| Crystal | Space group | Case | Functional | Average lattice thermal conductivity at 300 K (r2SCAN) [W/(m·K)] | κ_lat along the lowest-conductivity axis (T = 300 K, BTE, r²SCAN) [W/(m·K)] | Ratio of largest to smallest principal lattice thermal conductivity at 300 K from the phonon Boltzmann equation at the r²SCAN level | Average relative linewidth ⟨Γ/ω⟩ at 300 K from the r2SCAN phonon Boltzmann equation [%] | Fraction of the phonon thermal conductivity carried by interband tunneling at 300 K (r2SCAN BTE) [%] |
|---|---|---|---|---|---|---|---|---|
| GaRhO3 | C2/m, No. 12 | temperature: 300 | Boltzmann equation in r2SCAN | 43.8 | 23.80 | 3.03 | 0.5 | 0.0 |